Calculated properties

- Ga$_3$RuSr$_2$ in No. 194: HSE03 density of states within about 0.4 eV of the Fermi level 0.498 states/eV per atom
- SrMgGaGe2 in I-4m2, (100) surface, 4.3 Å film: PBEsol work function 3.47 eV
- MgZr2As2 in P4/mbm, (101) surface, 12.8 Å film: LDA (remark: doubtful: it includes the strain energy of another functional's geometry) surface energy 1.74 J/m2
- Mn4CrO8 in C2/m: r2SCAN (remark: not the ground state) lattice constant a 10.26 Å, lattice constant b 5.732 Å, lattice constant c 6.040 Å
- Au$_2$PtIrBa$_6$ in No. 146, point defect Hg$_{\mathrm{Au}}$ (site 2 of 2), dopant: Hg, 25%: PBEsol density of states within about 0.4 eV of the Fermi level 0.650 states/eV per atom
- NbTa$_3$S$_{10}$ in No. 1: HSE06 (remark: doubtful: it includes the strain energy of another functional's geometry) energy of mixing from Ta2S5 and Nb2S5 in the C2/c structure 0.782 meV/atom
- Sn$_2$CaTe$_3$, (001)-oriented film, ~13 Å thick ({110} of the parent cubic lattice): PBEsol lattice constant a 4.467 Å, lattice constant b 6.285 Å, mean distance to the nearest neighbour 3.026 Å, height between the outermost atoms 11.39 Å
- La2ScRh4Ge3 in C222: r2SCAN+SOC density of states within about 0.4 eV of the Fermi level 0.572 states/eV per atom
- Y5CS5 in C2/m: r2SCAN-L density of states within about 0.4 eV of the Fermi level 0.211 states/eV per atom
- LaAuS2 in C2/m, Sr substituting for La, 1 in 9: PBEsol substitution energy 1.85 eV
- Al$_6$NiRu$_3$(010) in No. 38, t$_{film}$ = 4.3 Å: LDA theoretical band gap 0.00 eV
- Y8Pt3PSe4 in R-3m, neutral Y vacancy (next to 1 P, 2 Pt and 3 Se), 32-atom cell, from the pure elements: r2SCAN defect formation energy 2.96 eV
- In$_3$Au$_4$Pd$_2$, (001)-oriented film, approximately 8 Å thick, indexed in the ordered unit cell, with Ga on the outermost In sites: PBEsol theoretical band gap 0.00 eV
- AlGa$_3$Ag$_4$Ba$_2$ in No. 21: vdW-DF3-opt2 density of states within about 0.4 eV of the Fermi level 0.602 states/eV per atom
- Au4Ag in C2/m, (110) surface, 6.9 Å film: HSE06 density of states within about 0.2 eV of the Fermi level 0.237 states/eV per atom
- InMgSrBa in No. 216: HSE06 (remark: doubtful: it includes the strain energy of another functional's geometry) energy of formation -0.28 eV/atom
- MoSeTe, ultrathin sheet: HSEsol ionization energy 5.49 eV
- Ni$_4$MgO$_8$ in No. 166: SCAN (remark: not the ground state) largest spin moment on one atom 1.677 μB
- RuTl$_2$Cl$_2$Br$_4$(110) in No. 12, t$_{film}$ = 17.0 Å: HSE06 net moment 0.22 μB/atom
- GaZn$_2$CuY$_4$(11-20) in No. 166, t$_{film}$ = 9.9 Å: r2SCAN surface energy 1.15 J/m2
- ZnInSn in F-43m, (110) surface, 18.6 Å film: r2SCAN density of states within about 0.2 eV of the Fermi level 0.441 states/eV per atom
- Ga$_3$Se$_4$ in No. 215, point defect C$_{\mathrm{i}}^{×}$, supercell size: 28 atoms: r2SCAN density of states within about 0.4 eV of the Fermi level 0.257 states/eV per atom
- Ga$_4$Au$_2$Sr$_3$ in No. 12: HSEsol density of states within about 0.2 eV of the Fermi level 0.420 states/eV per atom
- HfP$_2$O$_6$F$_2$ in No. 164, ultrathin sheet, layer count 3: r2SCAN+D3(BJ) theoretical smallest direct gap 5.531 eV
- chromium dibromide(001) in No. 136, t$_{film}$ = 5.6 Å: vdW-DF2 work function 5.73 eV
- Pt$_2$Ir$_4$Mo$_5$W in No. 25, point defect W$_{\mathrm{Pt}}^{×}$ (site 1 of 2), 48-atom supercell, elemental reference states: MACE-MPA-0 (machine-learned potential) defect formation energy 1.39 eV
- Ir$_2$CaO$_6$ in No. 162: HSE06 net moment 0.44 μB/atom
- AlIn$_3$Pd$_4$(110) in No. 123, t$_{film}$ = 4.4 Å: HSE06 (remark: doubtful) density of states within about 0.2 eV of the Fermi level 0.374 states/eV per atom
- B$_2$NP(100) in No. 115, t$_{film}$ = 7.2 Å: HISS theoretical smallest direct gap 1.964 eV
- In3GaAl2As5P in Cm: HSE06 theoretical band gap 1.44 eV
- Pt3Cu2 in R-3m, (10-11) surface, 9.4 Å film: LDA density of states within about 0.2 eV of the Fermi level 1.044 states/eV per atom
- Cu3Au-type Cu$_3$Pt, point defect Sn$_{\mathrm{Pt}}$, 1 of 8 replaced: MS-PBEl density of states within about 0.4 eV of the Fermi level 0.316 states/eV per atom